{"compound": "disilicon dinitride oxide (Si2N2O)", "space_group": "Cmc2_1", "system": "point defect V_O, charge 0, atom: Si with 3 N at 1.75 to 1.76 Å, 1.4 Å from the defect", "method": "HSE06 ΔSCF on r2SCAN geometries", "remark": "such values missed their lab check; the frozen core may make Si's shifts 10 to 20% too large", "Si 2p binding energy shift with respect to the pristine bulk [eV]": -0.42}
{"compound": "beta-Si3N4", "space_group": "P63/m", "system": "O on N's site next to a vacancy of N, charge 0, on the N site with 3 Si at 1.73 Å and the N site with 3 Si at 1.73 to 1.74 Å, atom: Si with 2 N at 1.83 Å and 2 Si at 2.32 to 2.49 Å, 1.1 Å from the defect", "method": "HSE06 ΔSCF on r2SCAN geometries", "remark": "such values missed their lab check; the frozen core may make Si's shifts 10 to 20% too large", "Si 2p binding energy shift with respect to the pristine bulk [eV]": -0.91}
{"compound": "SiO2 on 4H-SiC(0001) and (000-1) (model 3)", "system": "Si atom (bonded to 3 O at 1.60 to 1.64 Å and 1 C at 1.88 Å; 1.3 Å into the amorphous SiO2 from the interface at the C face (000-1) of 4H-SiC) in a stack", "method": "HSE06 ΔSCF", "remark": "atoms' shifts narrowly missed their lab check; one small model of the interface; the frozen core made Si's shifts 12% too large in test molecules; includes this model's interface dipole", "core-level shift (CLS) of Si 2p from its mean binding energy at interior sites of the 4H-SiC [eV]": 1.80}
{"compound": "SiO2 on Si(001) (model 2)", "system": "Si atom (bonded to 3 O at 1.60 to 1.65 Å and 1 Si at 2.37 Å; bonded to the added O; 0.6 Å into the Si from the interface) at a regular Si-Si bond with added H and OH (charge 0; 0.6 Å into the Si from the interface) in a stack", "method": "HSE06 ΔSCF", "remark": "atoms' shifts narrowly missed their lab check; one small model of the interface; the frozen core made Si's shifts 12% too large in test molecules", "Si 2p core-level shift relative to the mean binding energy inside defect-free Si [eV]": 2.31}
{"compound": "HfO2/SiO2 doped with Al on (001)-oriented Si", "system": "Si atom (bonded to 2 O at 1.63 to 1.64 Å and 2 Si at 2.35 to 2.38 Å; 0.5 Å into the Si from the Si/SiO2 interface at the channel's upper face) in a stack", "method": "r2SCAN ΔSCF on HSE06 geometries", "remark": "atoms' shifts narrowly missed their lab check; one small model of the interface; the frozen core made Si's shifts 12% too large in test molecules", "ΔEB(Si 2p) referenced to the average line position inside the silicon [eV]": 1.71}
{"compound": "amorphous InGaZnO4 capped with amorphous SiO2", "system": "Si atom (bonded to 3 O at 1.64 to 1.68 Å and 1 N at 1.69 Å; bonded to the added N; at the interface) at an O vacancy with added N (charge -1; 0.9 Å into the amorphous InGaZnO4 from the interface) in a stack", "method": "HSE06 ΔSCF", "remark": "atoms' shifts narrowly missed their lab check; one small model of the interface; the frozen core made Si's shifts 12% too large in test molecules", "Si 2p binding energy shift relative to the average inside the defect-free amorphous SiO2 [eV]": -1.62}
{"compound": "elemental silicon (Si)", "system": "Bi_Si–Si_i, charge +1, atom: Si with 6 Si at 2.44 to 3.01 Å and 1 Bi at 2.62 Å, part of the defect", "method": "r2SCAN ΔSCF", "remark": "such values missed their lab check; one k-point can split like atoms by about 0.3 eV; the frozen core may make Si's shifts 10 to 20% too large", "Si 2p binding energy shift with respect to the pristine bulk [eV]": 0.69, "initial-state Si 2p binding-energy shift with respect to the pristine crystal [eV]": 0.93, "core-hole screening component of the silicon 2p XPS chemical shift vs. the defect-free crystal [eV]": -0.24}
{"compound": "SiO2 on Si0.75Ge0.25(001) strained to Si", "system": "Si atom (bonded to 1 H at 1.47 Å, 2 Si at 2.33 Å and 1 Ge at 2.37 Å; 1.0 Å into the Si0.75Ge0.25 from the interface) in a stack", "method": "PBEsol ΔSCF on HSE06 geometries", "remark": "atoms' shifts narrowly missed their lab check; one small model of the interface; the alloy is an ordered stand-in; the frozen core made Si's shifts 12% too large in test molecules", "Si 2p core-electron binding energy shift (ΔCEBE), with the Si0.75Ge0.25 interior average set to zero [eV]": -0.06, "initial-state shift ΔEB of the Si 2p level relative to its mean in the interior of the Si0.75Ge0.25 [eV]": -0.40, "core-hole screening contribution to the Si 2p shift with respect to the average line in the interior of the Si0.75Ge0.25 [eV]": 0.34}
{"compound": "4H-carborundum", "system": "B_C–H_i, 4H polytype, charge 0, on the C site with 4 Si at 1.89 Å, atom: Si with 3 C at 1.88 to 1.91 Å and 1 B at 1.94 Å, 1.9 Å from the defect", "method": "HSE06 ΔSCF on r2SCAN geometries", "remark": "such values missed their lab check; the frozen core may make Si's shifts 10 to 20% too large", "silicon 2p core-electron binding energy minus its value at the same site in the defect-free lattice [eV]": -0.48, "Si 2p core-level shift with respect to the site-averaged pristine bulk value [eV]": -0.46}
{"compound": "HfO2/SiO2 on strained Si0.75Ge0.25(001) lattice-matched in plane to Si", "system": "Si atom (bonded to 2 Si at 2.34 Å and 2 Ge at 2.38 to 2.39 Å; 3.3 Å from the defect's centre; 7.2 Å into the Si0.75Ge0.25 from the Si0.75Ge0.25/SiO2 interface at the channel's upper face) at interstitial H (charge +1; 6.6 Å into the Si0.75Ge0.25 from the Si0.75Ge0.25/SiO2 interface at the channel's lower face) in a stack", "method": "r2SCAN ΔSCF on HSE06 geometries", "remark": "atoms' shifts narrowly missed their lab check; one small model of the interface; the alloy is an ordered stand-in; the frozen core made Si's shifts 12% too large in test molecules", "Si 2p XPS peak shift towards higher binding energy from the mean peak position inside defect-free Si0.75Ge0.25 [eV]": 0.37}
{"compound": "zinc-blende SiGe", "space_group": "F-43m", "system": "Rh on Si's site, an ordered alloy, charge -1, atom: Si with 4 Ge at 2.33 to 2.40 Å, 4.1 Å from the defect", "method": "r2SCAN ΔSCF", "remark": "such values missed their lab check; metastable, as the same atoms form a lower defect; one k-point can split like atoms by about 0.3 eV; the frozen core may make Si's shifts 10 to 20% too large", "Si 2p binding energy shift with respect to the pristine bulk [eV]": -0.49, "initial-state Si 2p binding-energy shift with respect to the pristine crystal [eV]": -0.47, "core-hole screening component of the silicon 2p XPS chemical shift vs. the defect-free crystal [eV]": -0.02}
{"compound": "Si3N4 on Si(001)", "system": "Si atom (bonded to 1 H at 1.70 Å and 4 Si at 2.34 to 2.51 Å; bonded to the added H; 9.1 Å into the Si from the interface) at interstitial H (charge -1; 8.1 Å into the Si from the interface) in a stack", "method": "PBEsol ΔSCF on HSE06 geometries", "remark": "atoms' shifts narrowly missed their lab check; one small model of the interface; the frozen core made Si's shifts 12% too large in test molecules", "ΔEB(Si 2p) relative to the same atom in the defect-free system [eV]": -0.41, "contribution of initial-state effects to the silicon 2p XPS shift compared with the same atom without the defect [eV]": -0.42, "final-state component of the Si 2p CLS vs. the same atom in the defect-free cell [eV]": 0.01}